First-principles data

r²SCAN+rVV10 run on α-cristobalite SiO2(101) slab bearing 4.9 single silanols (≡Si-OH) per square nanometer of surface, band of the umbrella of SiH3 bonded to O (mixed with the Si-O stretch of O bonded to Hf and Si; antisymmetric Hf-O stretch of O bonded to Hf and Si; the higher in wavenumber of 2 such; one mode per cell) at the reacting site after the step Hf-O-H* + SiH3(NiPr2) → Hf-O-SiH3* + HNiPr2 (earlier: HfCl4 binds at O-H and loses Cl as HCl, then H2O replaces the grafted group's Cl with OH, releasing HCl (three times)), 1.6 nm² supercell (remark: the product may have lower forms) finished: contrib. of named motion to band = 22 %